We ran r2SCAN on Ti6MnGa2 in P-62m and found that its formation energy from the elements is -0.29 eV/atom.
When K₅H₃Cl₂ in No. 12 is calculated with r²SCAN+rVV10, the formation energy from the elements is -1.08 eV/atom.
When PuMoN3 in P21/m is calculated with r2SCAN, the formation energy from the elements is -0.98 eV/atom.
When Ba3Pd4As4 in Pmmm is calculated with r2SCAN, the formation energy from the elements is -0.98 eV/atom.
When Na₆O₉Se₂ in No. 225 is calculated with r2SCAN, the formation energy from the elements is -1.47 eV/atom.
We ran r2SCAN on Hf2Ga5 in P4/mbm and found that its formation energy from the elements is -0.34 eV/atom.
When BaAg₄S₃ (barium silver sulfide) in No. 63 is calculated with r2SCAN, the formation energy from the elements is -0.69 eV/atom.
We ran r2SCAN on Cr₂CoNi intermetallic in No. 47 and found that its formation energy from the elements is 0.12 eV/atom.
We ran r²SCAN+rVV10 on BiAlSe (bismuth aluminum selenide) in No. 11 and found that its formation energy from the elements is -0.50 eV/atom.
When CoNi₅ intermetallic in No. 38 is calculated with r2SCAN, the formation energy from the elements is 0.03 eV/atom.
We ran r2SCAN on TiNi₄Ga₃ intermetallic in No. 123 and found that its formation energy from the elements is -0.44 eV/atom.
We ran r²SCAN+rVV10 on SrPdNpSe3 in P21/m and found that its formation energy from the elements is -1.60 eV/atom.
We ran r2SCAN on ScTiCoRu intermetallic in No. 99 and found that its formation energy from the elements is -0.55 eV/atom.
When Co₂MnO₆ (cobalt manganese oxide) in No. 64 is calculated with r²SCAN+U+rVV10, the formation energy from the elements is -1.12 eV/atom.
We ran r2SCAN on Y₃Ni₄In₄ intermetallic in No. 71 and found that its formation energy from the elements is -0.42 eV/atom.
We ran r2SCAN on PtRuO₄ (platinum ruthenium oxide) in No. 65 and found that its formation energy from the elements is -0.92 eV/atom.
We ran r²SCAN+rVV10 on C₆H₄ClN₃O₅ in No. 14 and found that its formation energy from the elements is -0.15 eV/atom.
We ran r2SCAN on CeFe₉Si₄ (cerium iron silicide) in No. 140 and found that its formation energy from the elements is -0.29 eV/atom.
When Sr₆Ge₅N₂ in No. 59 is calculated with r2SCAN, the formation energy from the elements is -0.78 eV/atom.
We ran r2SCAN on LuAgSi (lutetium silver silicide) in No. 189 and found that its formation energy from the elements is -0.59 eV/atom.
When Na₂CrUS₄ (sodium chromium uranium sulfide) in No. 10 is calculated with r2SCAN, the formation energy from the elements is -1.47 eV/atom.
We ran r2SCAN on Ti₆P₂O in No. 12 and found that its formation energy from the elements is -1.42 eV/atom.
When Ba6SeS3Br2 in C2/m is calculated with r²SCAN+rVV10, the formation energy from the elements is -2.29 eV/atom.
We ran r2SCAN on MgPdAg intermetallic in No. 194 and found that its formation energy from the elements is -0.40 eV/atom.
When RbLi₄Ag₃Cl₁₂ (rubidium lithium silver chloride) in No. 204 is calculated with r2SCAN, the formation energy from the elements is -1.30 eV/atom.
We ran r2SCAN on HfTi₄Cu intermetallic in No. 123 and found that its formation energy from the elements is 0.01 eV/atom.
When Ga₂ZrBr₆ (gallium zirconium bromide) in No. 14 is calculated with r²SCAN+rVV10, the formation energy from the elements is -1.13 eV/atom.
We ran r²SCAN+rVV10 on C₂₄H₃₂N₂O₄ in No. 2 and found that its formation energy from the elements is -0.19 eV/atom.
When NaMg₂MnBr₈ (sodium magnesium manganese bromide) in No. 10 is calculated with r²SCAN+U+rVV10, the formation energy from the elements is -1.39 eV/atom.
When BiAsF₈ in No. 11 is calculated with r²SCAN+rVV10, the formation energy from the elements is -2.44 eV/atom.
When C₄H₄ON₂S in No. 2 is calculated with r²SCAN+rVV10, the formation energy from the elements is -0.24 eV/atom.
We ran r²SCAN+rVV10 on TlPu₂I₆ (thallium plutonium iodide) in No. 162 and found that its formation energy from the elements is -1.27 eV/atom.